Computed values

Q: What does r2SCAN give for La₂AgGa₃ in P3m1 (P = 1.5 GPa)?
A: The near-Fermi-level density of states (DOS, window half-width ≈ 0.2 eV) is 0.231 states/eV per atom.

Task: estimate the BEEF-vdW result for KB₃S₅ in P1.
Answer: G_VRH 10.87 GPa, Young's modulus (Voigt–Reuss–Hill average) 28.53 GPa, isotropic Poisson ratio (VRH) 0.312, polycrystalline longitudinal sound velocity 4.479 km/s and transverse wave speed cT in a polycrystalline solid 2.340 km/s

Task: estimate the SCAN result for Zr₂VTiSi₄ in Pm.
Answer: near-Fermi-level density of states (DOS, window half-width ≈ 0.2 eV) 0.462 states/eV per atom

Task: estimate the r2SCAN result for LaAg3Au in Imm2.
Answer: near-Fermi-level density of states (DOS, window half-width ≈ 0.4 eV) 0.406 states/eV per atom and ω_max(Γ) of the simulation cell 190.3 1/cm